Simulation summary

Crystal & Case & Theory & Remark & E$_{B}$(C 1s) (adsorbate-free surface E$_{vac}$ = 0, calibrated to one experimental line) [eV] \\
\hline
hydroxylated (0001) surface of α-Al$_{2}$O$_{3}$ with a bridging OH density of 15.3 nm⁻² & C atom (in C8H10O2Ru; bonded to 2 H, C and Ru; one of 2 alike) of the adsorbed product of the step Ru(dmbd)(CO)3 → Ru(dmbd)(CO)2* + CO (dmbd = 2,3-dimethylbutadiene), at a coverage of 0.73/nm² & PBEsol ΔSCF on r2SCAN+rVV10 geometries & its lab check passed, but had no case like this; the product may have lower forms & 288.54 \\
α-cristobalite SiO$_{2}$(101) surface with 4.9 single silanol groups per nm² & C atom (in C6H20HfLaN3O2; bonded to 3 H and N; one of 5 alike) of the adsorbed product of the step La-O-H* + Hf(NMe2)4 → La-O-Hf(NMe2)3* + HNMe2 (earlier: LaCp3 binds at O-H and loses Cp as CpH, then H2O replaces the grafted group's Cp with OH, releasing CpH (twice)), at a coverage of 0.61/nm² & r2SCAN ΔSCF on r2SCAN+rVV10 geometries & its lab check passed, but had no case like this; the product may have lower forms & 291.11 \\
hydroxylated monoclinic HfO2(-111), with 2.3 terminal OH and 2.3 bridging OH per nm² & C atom (in C13H17HfO; bonded to 3 C and Hf; one of 2 alike) of the adsorbed product of the step O-H* + Hf(MeCp)2Me(OMe) → O-Hf(MeCp)2(OMe)* + CH4, coverage 0.76 per nm² & r2SCAN ΔSCF on r2SCAN+rVV10 geometries & its lab check passed, but had no case like this; the product may have lower forms & 289.93 \\
hydroxylated wurtzite ZnO(0001) (5.6 bridging OH/nm²) & C atom (in C6H18HfN3; bonded to 3 H and N; one of 6 alike) of the adsorbed product of the step O-H* + Hf(NMe2)4 → O-Hf(NMe2)3* + HNMe2, at a coverage of 0.92/nm² & PBEsol ΔSCF on r2SCAN+rVV10 geometries & its lab check passed, but had no case like this; the slab has an unscreened polarization field; the slab's own field lowers the top's lines by roughly 0.2 eV against the substrate's; the product may have lower forms & 289.07 \\